{"compound": "glassy Hf₂Si₂O₅N₂", "system": "reaction Si-N + H2O → Si-OH + H-N of one molecule with one Si-N bond, at one 1.7 Å bond picked as typical, with the attacked Si bonded to 2 O and 2 N, and the leaving N to 3 Si at angles of 122° and 123° to the bond", "method": "rev-vdW-DF2 on r²SCAN+rVV10 geometries", "remark": "barely checked against measurements; a learned potential made the glass; other bonds change too; probably about 0.2 eV too low, to judge by coupled cluster on molecules; the search is unsure in glasses with a metal; the highest of 2 saddles; the attacked bond doesn't fully break; a higher saddle may lie on the way", "ΔE‡ (relative to the separated gas molecule and glass) [eV]": 1.27}
{"compound": "clean Ru(0001)", "system": "reaction Ru(EtCp)2 → C14H17Ru* + H* (by C-H scission; Ru(EtCp)2 = bis(ethylcyclopentadienyl)ruthenium) at a full inhibitor layer of bis(dimethylamino)dimethylsilane (bound by SiMe2(NMe2)2 → SiC6H17N2* + ½ H2; 1.9 per nm²), 1.57 nm² cell", "method": "r²SCAN+rVV10", "remark": "not checked against measurements; an unconfirmed saddle; the inhibitors move aside, over an unknown barrier", "ETS relative to the separated reactants [eV]": 0.22, "activation energy from the adsorbed state [eV]": 1.01, "ΔETS, inhibited minus uninhibited surface, each at its best site [eV]": 2.51}
{"compound": "non-crystalline SiCN hydrogenated to 39 at.% H (cell formula Si₃₆N₂₂C₂₈H₅₄)", "system": "reaction Si-C + H2 → Si-H + H-C of one molecule with one Si-C bond, at one 1.89 Å bond picked as typical, with the attacked Si bonded to 1 N and 3 C, and the leaving C to 4 Si at angles of 89°, 104° and 132° to the bond", "method": "r²SCAN+rVV10", "remark": "barely checked against measurements; the glass is a bond-switching model; probably about 0.2 eV too low, to judge by coupled cluster on molecules", "ΔE‡ (relative to the separated gas molecule and glass) [eV]": 3.23, "barrier to reaction from the molecule's energetically most favourable state beside the bond [eV]": 3.13}
{"compound": "bare W(110)", "system": "reaction Hf(MeCp)2Me(OMe) → C14H19HfO* + H* (by C-H scission; Hf(MeCp)2Me(OMe) = methoxo(methyl)bis(methylcyclopentadienyl)hafnium) at a full inhibitor layer of butanal (bound by butanal → C4H7O* + ½ H2; 4.0 per nm²), less one molecule per cell,, 1.48 nm² cell", "method": "rev-vdW-DF2//r²SCAN+rVV10", "remark": "not checked against measurements", "ETS relative to the separated reactants [eV]": 0.34, "activation energy from the adsorbed state [eV]": 1.28, "ΔETS, inhibited minus uninhibited surface, each at its best site [eV]": 2.73, "reaction energy from the separated reactants to the adsorbed products [eV]": -0.25}
{"compound": "silicon-rich hydrogenated amorphous silicon nitride (SiN:H) with 13% H (modelled as Si52N56H16)", "system": "reaction Si-N + HF → Si-F + H-N of one molecule with one Si-N bond, at one 1.75 Å bond picked as typical, with the attacked Si bonded to 1 H and 3 N, and the leaving N to 3 Si at angles of 108° and 125° to the bond", "method": "r²SCAN on r²SCAN+rVV10 geometries", "remark": "barely checked against measurements; the glass is a bond-switching model; probably about 0.2 eV too low, to judge by coupled cluster on molecules; the attacked bond doesn't fully break", "ΔE‡ (relative to the separated gas molecule and glass) [eV]": 0.80, "barrier to reaction from the molecule's energetically most favourable state beside the bond [eV]": 1.16}
{"compound": "clean Mo(110)", "system": "reaction MoCl5 → MoCl4* + Cl* at a full inhibitor layer of phenol (bound by phenol → C6H5O* + ½ H2; 2.6 per nm²), 1.54 nm² cell", "method": "optB88-vdW//r²SCAN+rVV10", "remark": "not checked against measurements", "ETS relative to the separated reactants [eV]": -0.70, "reaction energy from the separated reactants to the adsorbed products [eV]": -0.79}
{"compound": "TiN (100), bare", "system": "reaction RuO4 → RuO3* + O* at a full inhibitor layer of butylamine (bound by BuNH2 → C4H10N* + ½ H2; 5.6 per nm²), 1.78 nm² cell", "method": "rev-vdW-DF2//r²SCAN+rVV10", "remark": "not checked against measurements; an unconfirmed saddle; its electronic state is in doubt; other bonds change too; the inhibitors move aside, over an unknown barrier", "ETS relative to the separated reactants [eV]": -4.45, "ΔETS, inhibited minus uninhibited surface, each at its best site [eV]": 1.17}
{"compound": "amorphous TiO2 with 4.1 OH per nm²", "system": "reaction O-H* + MoCl5 → O-MoCl4* + HCl at a full inhibitor layer of 3-hexyne (bound by hexyne + H* → C6H11*; 2.7 per nm²), less one molecule per cell,, 1.46 nm² cell", "method": "r²SCAN+rVV10", "remark": "not checked against measurements; an unconfirmed saddle; its electronic state is in doubt; one patch of a glass that a learned potential made", "ETS relative to the separated reactants [eV]": -0.33, "activation energy from the adsorbed state [eV]": 1.11, "ΔETS, inhibited minus uninhibited surface, each at its best site [eV]": 0.65}
{"compound": "clean Cu(111)", "system": "reaction [C4H9S]* + Hf(MeCp)2Me(OMe) → Me* + [C4H9S]Hf(MeCp)2(OMe) (Hf(MeCp)2Me(OMe) = methoxo(methyl)bis(methylcyclopentadienyl)hafnium) at a full inhibitor layer of butanethiol (bound by BuSH → C4H9S* + ½ H2; 6.1 per nm²), less one molecule per cell,, 1.48 nm² cell", "method": "rev-vdW-DF2//r²SCAN+rVV10", "remark": "not checked against measurements; from a constrained structure, not a true saddle", "ETS relative to the separated reactants [eV]": 3.89, "activation energy from the adsorbed state [eV]": 4.48}
{"compound": "a-Si₃N₄ with an areal density of 4.3 per nm² for NH₂ and 4.3 per nm² for NH", "system": "reaction Mo(CO)6 → Mo(CO)5* + CO at a full inhibitor layer of 2,2,6,6-tetramethyl-3,5-heptanedione (enol) (bound by Hthd + NH2* → C11H19O2* + NH3; 1.7 per nm²), 1.16 nm² cell", "method": "ωB97M-V//r²SCAN+rVV10", "remark": "not checked against measurements; from a constrained structure, not a true saddle; its edge-sharing tetrahedra may be unusually reactive; one patch of a glass that a learned potential made; the slab has a lower form", "ETS relative to the separated reactants [eV]": 5.10, "activation energy from the adsorbed state [eV]": 5.60, "ΔETS, inhibited minus uninhibited surface, each at its best site [eV]": 4.53}
{"compound": "amorphous SiO₂ film surface with an areal OH density of 4.1/nm²", "system": "reaction O-H* + HfI4 → O-HfI3* + HI at a full inhibitor layer of (dimethylamino)trimethylsilane (bound by SiMe3(NMe2) + H* → SiC3H9* + C2H7N; 2.8 per nm²), less one molecule per cell,, 1.45 nm² cell", "method": "HSE06-D3(BJ)//r²SCAN+rVV10", "remark": "not checked against measurements; one patch of a glass that a learned potential made; the slab has a lower form", "ETS relative to the separated reactants [eV]": -0.28, "activation energy from the adsorbed state [eV]": 0.74, "ΔETS, inhibited minus uninhibited surface, each at its best site [eV]": 0.66, "reaction energy from the separated reactants to the adsorbed products [eV]": -0.68, "overall energy change of reaction from isolated reactants to isolated products [eV]": -0.22}
{"compound": "amorphous Ta₂O₅ film surface with an areal OH density of 4.7/nm²", "system": "reaction O-[C3H9Si]* + Ru(EtCp)2 → O-Ru(EtCp)* + [C3H9Si]EtCp (Ru(EtCp)2 = bis(ethylcyclopentadienyl)ruthenium) at a full inhibitor layer of (dimethylamino)trimethylsilane (bound by SiMe3(NMe2) + H* → SiC3H9* + C2H7N; 3.9 per nm²), less one molecule per cell,, 1.27 nm² cell", "method": "ωB97M-V//r²SCAN+rVV10", "remark": "not checked against measurements; a higher saddle may lie on the way; from a constrained structure, not a true saddle; one patch of a glass that a learned potential made; the slab has a lower form", "ETS relative to the separated reactants [eV]": 2.29}